Compound, System, Method, Zero-point energy [eV]
gaseous MoMe5⁺, "triplet, rearranged, cation of: pentamethylmolybdenum", ωB97X-D3(BJ), 4.920